First-principles data

| formula | case | method | remark | binding energy, positive = bound, referenced to 2 separate H interstitial atoms 4.5 Å into the amorphous Al₂O₃, at E_F = E_V(a-InGaZn₄O₇) [eV] | BE (positive if bound) vs. 2 separate interstitial H 4.5 Å into a-Al₂O₃, E_F at the a-InGaZn₄O₇ gap centre [eV] | E_B (bound if positive) relative to 2 separate interstitial H atoms at 4.5 Å in a-Al₂O₃, for E_F = E_CBM(a-InGaZn₄O₇) [eV] |
|---|---|---|---|---|---|---|
| O vacancy with 2 added H atoms near the amorphous Al₂O₃/amorphous InGaZn₄O₇ interface | 0.7 angstroms inside the Al₂O₃ (amorphous) from interface 1 | DFT (r2SCAN) | one site in one model; includes a wider rearrangement of the stack; a lower structure may be missing; the passivant doesn't stay bonded at the defect; not checked against measurements | -0.40 | -0.40 | -0.40 |